Calculated properties

monoclinic magnesium mercury selenide (MgHgSe₂) in #8 by r²SCAN+rVV10 → electron density of states mass 0.13 m_e, effective density of conduction states at 300 K 1.2e+18 per cm³, distance to the next conduction band 1.31 eV, hole mass 0.69 m_e, hole density of states mass 1.1 m_e, effective density of valence states at 300 K 3e+19 per cm³
monoclinic silver tin fluoride (Ag₃SnF₇) in #8 by r²SCAN → electron density of states mass 0.46 m_e, effective density of conduction states at 300 K 7.8e+18 per cm³, distance to the next conduction band 4.35 eV, hole mass 23 m_e, hole density of states mass 20 m_e, effective density of valence states at 300 K 2.2e+21 per cm³